Simulation summary

formula; system; theory; remark; result
gaseous SnH2(NMe2)2; name: bis(dimethylamido)dihydridotin; r2SCAN-D4//ωB97X-D3(BJ); not checked against measurements; "VIE 7.23 eV; adiabatic ionisation energy 6.98 eV"
gaseous AlH(SMe); name: hydrido(methanethiolato)aluminium; r2SCAN-D4//ωB97X-D3(BJ); not checked against measurements; "VIE 7.80 eV; adiabatic ionisation energy 7.05 eV; vertical electron affinity (VEA) 0.94 eV; AEA 1.35 eV; anion vertical electron detachment energy (VEDE) 1.63 eV"
gaseous BO(OH); name: hydroxooxoboron; B2GP-PLYP-D3(BJ)//ωB97X-D3(BJ); not checked against measurements; "VIE 12.47 eV; adiabatic ionisation energy 11.96 eV"
gaseous SiFBr2I; name: dibromofluoroiodosilane; CCSD(T)//ωB97X-D3(BJ); -; "VIE 10.18 eV; adiabatic ionisation energy 9.94 eV"
gaseous SiH2(NCMe); name: (acetonitrile)dihydridosilicon; r2SCAN-D4//ωB97X-D3(BJ); not checked against measurements; "VIE 7.18 eV; adiabatic ionisation energy 6.58 eV; EA_ad (anion is a loosely bound fragment complex) 0.71 eV; vertical detachment energy (VDE) of the anion as a loosely bound fragment complex 1.86 eV"
gaseous Ir(acac)2; name: bis(acetylacetonato)iridium; PBE0-D3(BJ)//ωB97X-D3(BJ); not checked against measurements; "VIE 6.93 eV; vertical electron affinity (VEA) 1.02 eV; AEA 1.05 eV; anion vertical electron detachment energy (VEDE) 1.15 eV"
gaseous SI2; name: sulfur diiodide; PBE0-D3(BJ)//ωB97X-D3(BJ); not checked against measurements; "VIE 8.56 eV; vertical electron affinity (VEA) 1.43 eV; AEA 2.26 eV; anion vertical electron detachment energy (VEDE) 2.98 eV"
gaseous Zr(SiH3)Cl3; name: trichloro(silyl)zirconium; r2SCAN-D4//ωB97X-D3(BJ); not checked against measurements; "VIE 9.34 eV; adiabatic ionisation energy 8.73 eV; vertical electron affinity (VEA) 1.30 eV; AEA 1.76 eV; anion vertical electron detachment energy (VEDE) 2.09 eV"
gaseous Ru(CO)(NH3); name: ammine(carbonyl)ruthenium; ωB97M-V//ωB97X-D3(BJ); not checked against measurements; "VIE 6.69 eV; vertical electron affinity (VEA) 0.51 eV; AEA 0.60 eV; anion vertical electron detachment energy (VEDE) 0.65 eV"
gaseous Si(SiH3)F; name: fluoro(silyl)silicon; r2SCAN-D4//ωB97X-D3(BJ); this method's mean absolute error is over its lab check's limit; VIE 8.42 eV
gaseous TeH(iPr); name: hydrido(isopropyl)tellurium; PBE0-D3(BJ)//ωB97X-D3(BJ); not checked against measurements; "VIE 8.07 eV; adiabatic ionisation energy 8.02 eV; EA_ad (anion is a loosely bound fragment complex) 0.18 eV; vertical detachment energy (VDE) of the anion as a loosely bound fragment complex 2.09 eV"
gaseous LuI2; name: lutetium diiodide; B2GP-PLYP-D3(BJ)//ωB97X-D3(BJ); not checked against measurements; "VIE 6.84 eV; adiabatic ionisation energy 6.77 eV; AEA 1.88 eV"